Crystal & Symmetry & System & Method & Remark & Result \\
\hline
double perovskite GeLa$_{2}$MgO$_{6}$ & - & - & LDA & doubtful & m$_{h}$* (harmonic average over directions) 1.642 m_e \\
Lu$_{3}$O$_{14}$Ta$_{2}$Y$_{3}$ & C2, No. 5 & under +3.6% shear between [010] and [001] & PBEsol & - & m$_{h}$* (harmonic average over directions) 1.801 m_e; strain-induced change in total energy 5.043 meV per atom; shear stress component 3.476 GPa \\
Ag$_{2}$Li$_{2}$S$_{4}$Ti & I$\bar{4}$2m, No. 121 & - & PBEsol & - & m$_{h}$* (harmonic average over directions) 1.055 m_e \\
CTe$_{2}$ & Pnma, No. 62 & - & rVV10 & - & m$_{h}$* (harmonic average over directions) 0.539 m_e \\
Al$_{2}$GaP$_{3}$ & Cc, No. 9 & - & PBEsol & - & m$_{h}$* (harmonic average over directions) 0.299 m_e \\
BaCs$_{2}$Pb$_{2}$Te$_{4}$ & C2/m, No. 12 & - & LDA & doubtful & m$_{h}$* (harmonic average over directions) 0.895 m_e \\
Ca$_{5}$P$_{8}$ & C2/m, No. 12 & (001)-plane biaxial strain: +1% & LDA & - & m$_{h}$* (harmonic average over directions) 0.620 m_e \\
AtI$_{3}$Si & Pmn2$_{1}$, No. 31 & - & revTPSS & - & m$_{h}$* (harmonic average over directions) 1.289 m_e \\
ZnSb2O6 & C2/m & - & r²SCAN & doubtful & m$_{h}$* (harmonic average over directions) 1.484 m_e \\
GaInSe$_{3}$TeZn & P1, No. 1 & uniaxial strain ε = -1.2% along [100] & r²SCAN & - & m$_{h}$* (harmonic average over directions) 0.317 m_e; strain-induced change in total energy 0.471 meV per atom; applied uniaxial stress (σ > 0 for tension) -0.422 GPa \\
C$_{10}$H$_{14}$N$_{4}$O$_{3}$ & P$\bar{1}$, No. 2 & - & TASK & doubtful & m$_{h}$* (harmonic average over directions) 8.684 m_e \\
AlGaSSeTe & Pc, No. 7 & under +2.25% shear between [100] and [010] & GLLB-SC & - & m$_{h}$* (harmonic average over directions) 0.567 m_e \\
C$_{4}$H$_{12}$Si & Pnma, No. 62 & external pressure of 8 GPa & r2SCAN+D3(BJ) & - & m$_{h}$* (harmonic average over directions) 1.291 m_e \\
chrysene (C$_{18}$H$_{12}$) & - & external pressure of 1.5 GPa & r2SCAN+D3(BJ) & - & m$_{h}$* (harmonic average over directions) 1.623 m_e \\
HfTi3O8 & C2/m & - & revTPSS & - & m$_{h}$* (harmonic average over directions) 2.444 m_e \\
Li2HgSiSe3Te & Cc & - & rVV10 & - & m$_{h}$* (harmonic average over directions) 0.576 m_e \\
SSeW & Pm, No. 6 & uniaxial strain ε = +2.25% along [001] & rev-vdW-DF2 & - & m$_{h}$* (harmonic average over directions) 0.871 m_e; strain-induced change in total energy 1.096 meV per atom; applied uniaxial stress (σ > 0 for tension) 0.896 GPa \\
BeZn2SeTe2 & Imm2 & - & PBEsol & doubtful & m$_{h}$* (harmonic average over directions) 0.256 m_e \\
ZnGaNO & Pca21 & - & PBEsol & - & m$_{h}$* (harmonic average over directions) 0.537 m_e \\
Cl$_{2}$Rb & I4/mmm, No. 139 & (110)-plane biaxial strain: +1.5% & r²SCAN & - & m$_{h}$* (harmonic average over directions) 1.335 m_e; strain-induced change in total energy 1.160 meV per atom; mean in-plane normal stress in the tension-positive convention 0.337 GPa \\
Hf4O4TeS3 & I4mm & - & r²SCAN & - & m$_{h}$* (harmonic average over directions) 0.493 m_e; median ħω of optical transitions 5.876 eV \\
LiVPtCd & F-43m & - & r2SCAN+rVV10 & - & m$_{h}$* (harmonic average over directions) 0.254 m_e \\
AgBC$_{4}$N$_{4}$ & P$\bar{4}$3m, No. 215 & - & BLYP & doubtful & m$_{h}$* (harmonic average over directions) 5.162 m_e \\
Ba$_{3}$O$_{9}$Ti$_{2}$Zr & Amm2, No. 38 & (001)-plane biaxial strain: -0.5% & AK13 & doubtful & m$_{h}$* (harmonic average over directions) 1.690 m_e \\